Computed values

## monoclinic Pb5Sn2Se2Te5 (Cm, No. 8), Ge atom occupying a Sn lattice site (next to 3 Se and 3 Te), 1 in 6
HSE results
remark: doubtful: it includes the strain energy of another functional's geometry
energy of substitution: 0.6 eV

## orthorhombic CdZnSnO4 (Pmma, No. 51), Cl atom occupying an O lattice site (5-fold site), 6.25% Cl
r²SCAN results
remark: doubtful: the result may have an error that comes from the set-up or the analysis
mean dopant–neighbour distance over the 5 closest atoms: 2.661 Å

## (11-20)-oriented rhombohedral Pb4CdS3Se2 surface (R3m, No. 160), 8.3 Å film
SevenNet-0 (machine-learned potential) results
specific surface energy: 0.2 J/m^2

## orthorhombic TiIn (Pmma, No. 51)
HSE results
remark: doubtful
Fermi-surface average of vF: 3.359 10⁵ m/s

## (1 0 0)-oriented tetragonal Zr2WGe2 surface (P4/mbm, No. 127), 6.8 Å film
HSE results
calculated E_gap: 0.0 eV

## tetragonal Sr2Pd4ZnSi3 (P-4m2, No. 115)
HSE results
density of states within about 0.4 eV of the Fermi energy: 0.403 states/eV per atom

## monoclinic TiSn4S5Se5 (Cm, No. 8)
rVV10 results
Voigt–Reuss–Hill shear modulus: 17.44 GPa
VRH-averaged elastic modulus E: 44.70 GPa
polycrystalline Poisson's ratio ν (Hill average): 0.282

## orthorhombic MnFe2Co3Ni4 (Pmm2, No. 25)
MEAM (force field) results
Voigt–Reuss–Hill shear modulus: 77.48 GPa
VRH-averaged elastic modulus E: 204.5 GPa
highest Γ-point phonon frequency of the simulation cell: 296.5 cm⁻¹
enthalpy of mixing ΔH_mix from the Pmmm end members MnFe5Ni4 and MnCo5Ni4: -10.52 meV per atom
polycrystalline Poisson's ratio ν (Hill average): 0.320
polycrystalline longitudinal elastic wave velocity vl: 5.872 km/s

## tetragonal Sc4VRu5 (P4/mmm, No. 123), neutral Ru-on-vanadium antisite, 40-atom cell
HSE results
density of states within about 0.4 eV of the Fermi energy: 0.441 states/eV per atom

## monoclinic AlPS4 (C2/m, No. 12), isolated sheet, 1 layer
r2SCAN+D4 results
electron effective mass: 0.47 m_e

## hexagonal WMo3Ru12 (P-6m2, No. 187), neutral W-on-Ru antisite (next to 2 Mo, 8 Ru and 2 W), 48-atom cell
r²SCAN results
average outward displacement of the defect's nearest neighbors: 0.024 Å
largest displacement of a host atom: 0.112 Å

## Ta5Pd (P4/mmm)
r²SCAN results
lattice parameter a: 3.298 Å
lattice constant c: 9.658 Å

## monoclinic Ag5F3Br2 (C2/m, No. 12), neutral Ag monovacancy (4-fold site), 30-atom cell, from the pure elements
r²SCAN results
ΔEf: 0.9 eV

## hexagonal HfAu2Al (P63/mmc, No. 194)
r²SCAN results
density of states within about 0.2 eV of the Fermi energy: 0.436 states/eV per atom

## orthorhombic InGa6As7 (Imm2, No. 44), Sb atom occupying an As lattice site (site 4 of 4), 1 in 14
GGA-PBEsol results
energy of substitution: 0.5 eV

## D022 TaPd3 (I4/mmm), Si substituting for Pd (site 1 of 2), 1 in 27
r²SCAN results
lattice parameter a: 3.893 Å
lattice constant c: 7.999 Å
mean dopant–neighbour distance over the 12 closest atoms: 2.780 Å
volume change per atom: -0.187 %